| formula | symmetry | system | theory | remark | result |
|---|---|---|---|---|---|
| Co4CuSe8 | F-43m | (001) surface, 4.9 Å film | r²SCAN | - | DOS within ~0.2 eV of E$_F$ 0.846 states/eV per atom |
| MnSnSe4 | P2/m | - | rVV10 | - | incompressibility 36 GPa |
| Pt$_3$AgCu$_8$ | C2/m | (001) surface, t$_{film}$ = 12.8 Å | EAM (force field) | doubtful: the cells may differ in a second way, such as a distortion that only some of them made, so their differences needn't come from the stated change | surface energy γ 1.88 J/m^2 |
| Zr2NiGe2 | C2/m | (010) surface, 7.9 Å film | r²SCAN | - | surface energy γ 2.17 J/m^2 |
| Ti$_8$FeCo$_7$ | Fd-3m | well-separated dopants | r2SCAN+rVV10 | - | DOS within ~0.4 eV of E$_F$ 0.572 states/eV per atom; spin polarization ratio near the Fermi energy 61.17 %; total spin moment per cell 12.4 Bohr magnetons; largest single-site spin moment (m$_{max}$) 1.435 Bohr magnetons |
| Zr$_2$N | I4$_1$/amd | - | r2SCAN+rVV10 | - | DOS within ~0.2 eV of E$_F$ 0.402 states/eV per atom |
| Pd$_2$Al | Pnma | - | r²SCAN | - | DOS within ~0.4 eV of E$_F$ 0.343 states/eV per atom |
| tetragonal Mg$_2$CoH$_5$ | - | neutral point defect Va$_{\mathrm{H}}$ (site 2 of 2), pure-element reservoirs, 32-atom supercell | LDA | doubtful: it includes the strain energy of another functional's geometry | defect formation energy 1.37 eV |
| Sc$_3$InAl$_2$N$_6$ | P2/m | neutral point defect Va$_{\mathrm{Al}}$, 24-atom supercell | PBEsol | doubtful: this method may have relaxed the cell to another structure than the given one | total spin moment per cell 0.120 Bohr magnetons; largest single-site spin moment (m$_{max}$) 0.044 Bohr magnetons |
| Sc$_3$TiN$_4$ | Cmmm | point defect H$_{\mathrm{N}}$ (next to 5 Sc and 1 Ti), 1 out of 16 | PBEsol+DMFT | - | largest long-lived d-shell local moment in the paramagnetic state 0.077 Bohr magnetons; largest instantaneous d-shell moment m$_{inst}$ 1.395 Bohr magnetons |
| Ca$_4$Ag$_2$ZnGa | R-3m | - | HSEsol | - | computed band-gap energy 0.00 eV |
| Co$_3$Pt | I4/mmm | (100) surface, t$_{film}$ = 9.0 Å | HSEsol | - | computed band-gap energy 0.00 eV |
| LaZnAl | Pnma | (001) surface, t$_{film}$ = 11.2 Å | PBEsol | - | surface energy γ 1.44 J/m^2 |
| ScAg$_3$Zn$_2$ | P6$_3$/mmc | (10-10) surface, t$_{film}$ = 11.6 Å | optPBE-vdW | - | DOS within ~0.2 eV of E$_F$ 0.506 states/eV per atom |
| PtCu3Zn4 | Pmma | Al substituting for Zn (site 2 of 2), 1 in 16 | SevenNet-l3i5 (machine-learned potential) | - | substitution energy E$_{sub}$ -0.59 eV |
| W$_3$B | Cmcm | - | OFR2 | - | DOS within ~0.2 eV of E$_F$ 0.522 states/eV per atom |
| V$_6$Cr$_5$Al | C2/m | point defect Mn$_{\mathrm{V}}$ (next to 1 Al, 7 Cr and 6 V), 1 out of 12 | r2SCAN+rVV10 | - | substitution energy E$_{sub}$ 0.29 eV |
| delafossite AgInO$_2$ | - | point defect Te$_{\mathrm{Ag}}$, 14.3% Te doping | r2SCAN-L | - | total spin moment per cell 1 Bohr magnetons; largest single-site spin moment (m$_{max}$) 0.243 Bohr magnetons |
| LaNi$_2$Si$_2$ | P4/nmm | (100) surface, t$_{film}$ = 4.0 Å | HSE06 | - | DOS within ~0.2 eV of E$_F$ 0.356 states/eV per atom |
| InSn$_3$Se$_4$ | P4/mmm | (110) surface, t$_{film}$ = 5.9 Å | HSE03 | - | computed band-gap energy 0.00 eV |
| Ni$_8$P | I4/mmm | - | LDA | - | DOS within ~0.4 eV of E$_F$ 1.431 states/eV per atom; spin polarization ratio near the Fermi energy -22.73 %; largest single-site spin moment (m$_{max}$) 0.285 Bohr magnetons |
| WPt$_4$Cu$_3$ | I4/mmm | (100) surface, t$_{film}$ = 3.9 Å | PBEsol | - | work function 5.26 eV |
| MgHfTi$_2$O$_7$ | C2 | neutral point defect Hf$_{\mathrm{Ti}}$, 33-atom supercell | r²SCAN | - | computed widest band gap in the vicinity of the Fermi level 4.171 eV; computed HOMO-LUMO gap 4.171 eV |
| Be$_3$ZnTe$_2$S$_2$ | Cmm2 | - | r²SCAN | - | heat of formation -0.72 eV per atom |
| Cu2HgBr3I | P1 | - | r²SCAN | - | computed widest band gap in the vicinity of the Fermi level 0.571 eV; computed HOMO-LUMO gap 0.571 eV |
| In$_2$Sb$_2$S$_3$Te$_3$ | R3m | point defect P$_{\mathrm{S}}$ (site 3 of 3), 1 out of 12 | LDA | doubtful: it includes the strain energy of another functional's geometry | substitution energy E$_{sub}$ 1.71 eV |
| Ba$_4$Ru$_4$AsP$_3$ | I4mm | - | BEEF-vdW | doubtful: it includes the strain energy of another functional's geometry | heat of formation -0.80 eV per atom |
| Cu$_2$CdI$_4$ | Fmm2 | - | r2SCANh | - | computed band-gap energy 2.46 eV |
| beta-W-type Nb$_3$In | - | point defect Ga$_{\mathrm{Nb}}$, 1 out of 24 | HSE06 | doubtful: it includes the strain energy of another functional's geometry | substitution energy E$_{sub}$ -0.70 eV |
| tetragonal Cs2UI4Br2 | I4/mmm | - | PET-OMat-S (machine-learned potential) | - | atomic volume 48.3 Å^3/atom |
| Y3AsS2 | P-3m1 | (11-20) surface, 5.9 Å film | PBEsol | - | work function 3.06 eV |
| TaMoS3Se | P3m1 | neutral Mo-on-S antisite (site 3 of 6), 36-atom cell | HSE06 | - | DOS within ~0.4 eV of E$_F$ 0.267 states/eV per atom |